| formula | functional | remark | result |
|---|---|---|---|
| the reaction AlO* → Al* + O* on Ru(0001) | harmonic transition-state theory on r2SCAN+rVV10//rev-vdW-DF2 | the same calculation in rev-vdW-DF2 missed its lab check on barriers | log10 of the rate constant of the forward reaction in s⁻¹ at 200 °C 8.0; log10 of the rate constant of the forward reaction in s⁻¹ at 300 °C 8.8; log10 of the rate constant of the forward reaction in s⁻¹ at 400 °C 9.3; lg(k_rev/s⁻¹) at 300 °C, site-normalised, unit coverages 7.0 |
| Langmuir–Hinshelwood step Al(CH₃)₂* + MoO₂F₂* → Al(CH₃)₂F* + MoO₂F* on Mo(110) | harmonic transition-state theory on r2SCAN+rVV10//rev-vdW-DF2 | the same calculation in rev-vdW-DF2 missed its lab check on barriers; only an estimate, as no saddle converged | log₁₀(k_1/s⁻¹), forward step, per site with θ = 1 for each adsorbed reactant, T = 200 °C 8.9; log₁₀(k_1/s⁻¹), forward step, per site with θ = 1 for each adsorbed reactant, T = 300 °C 9.5; log₁₀(k_1/s⁻¹), forward step, per site with θ = 1 for each adsorbed reactant, T = 400 °C 9.9 |
| dissociation of adsorbed MoO(OH)Cl₂ into adsorbed MoOCl₂ and OH on the Si-terminated Mo₅Si₃(110) surface | harmonic transition-state theory on r2SCAN+rVV10//rev-vdW-DF2 | the same calculation in rev-vdW-DF2 missed its lab check on barriers; a bond is so stretched that an adsorbate may be little more than its pieces; the barrier may be far too high, as the path may not begin at the reactant's lowest pose; no saddle, as the path falls straight to the products | log10 of the rate constant of the forward reaction in s⁻¹ at 200 °C 7.4; log10 of the rate constant of the forward reaction in s⁻¹ at 300 °C 8.2; log10 of the rate constant of the forward reaction in s⁻¹ at 400 °C 8.8 |
| the reaction CH2CH(CH2)O* + O* → CH2CH(CH)O* + OH* on Ir(111) | harmonic transition-state theory on rev-vdW-DF2 | this method missed its lab check on barriers | log₁₀(k_1/s⁻¹), forward step, per site with θ = 1 for each adsorbed reactant, T = 200 °C 0.7; log₁₀(k_1/s⁻¹), forward step, per site with θ = 1 for each adsorbed reactant, T = 300 °C 2.9; log₁₀(k_1/s⁻¹), forward step, per site with θ = 1 for each adsorbed reactant, T = 400 °C 4.4; lg(k_rev/s⁻¹) at 300 °C, site-normalised, unit coverages 8.6 |
| cyclo[CH₂CH₂CH₂CH₂CH₂CH₂]* → cyclo[CH₂CH₂CH₂CH₂CH₂CH]* + H* on Rh(111) | harmonic transition-state theory on optB88-vdW//rev-vdW-DF2 | the same calculation in rev-vdW-DF2 missed its lab check on barriers | log10 of the rate constant of the forward reaction in s⁻¹ at 200 °C 6.0; log10 of the rate constant of the forward reaction in s⁻¹ at 300 °C 7.2; log10 of the rate constant of the forward reaction in s⁻¹ at 400 °C 8.0; lg(k_rev/s⁻¹) at 300 °C, site-normalised, unit coverages 7.9; base-10 logarithm of the reactive sticking coefficient at 300 °C -0.9 |
| CH₂C(a) → CHC(a) + H(a) on the Al-terminated (001) face of θ-CuAl₂ | harmonic transition-state theory on optB88-vdW//rev-vdW-DF2 | the same calculation in rev-vdW-DF2 missed its lab check on barriers | log10 of the rate constant of the forward reaction in s⁻¹ at 200 °C 0.3; log10 of the rate constant of the forward reaction in s⁻¹ at 300 °C 2.6; log10 of the rate constant of the forward reaction in s⁻¹ at 400 °C 4.2 |
| elementary step CH₂* + O* → CH* + OH* on Ni(111) | harmonic transition-state theory on optB88-vdW//rev-vdW-DF2 | the same calculation in rev-vdW-DF2 missed its lab check on barriers | log₁₀(k_1/s⁻¹), forward step, per site with θ = 1 for each adsorbed reactant, T = 200 °C 1.2; log₁₀(k_1/s⁻¹), forward step, per site with θ = 1 for each adsorbed reactant, T = 300 °C 3.3; log₁₀(k_1/s⁻¹), forward step, per site with θ = 1 for each adsorbed reactant, T = 400 °C 4.8; lg(k_rev/s⁻¹) at 300 °C, site-normalised, unit coverages 2.0 |
| the reaction cyclo[CH2CHCHCHCHCH]* → C6H6* + H* on Si-terminated C49-TiSi2(021) (axes a < c < b) | harmonic transition-state theory on rev-vdW-DF2 | this method missed its lab check on barriers; the surface itself rearranges | log10 of the rate constant of the forward reaction in s⁻¹ at 200 °C 4.9; log10 of the rate constant of the forward reaction in s⁻¹ at 300 °C 6.7; log10 of the rate constant of the forward reaction in s⁻¹ at 400 °C 7.9 |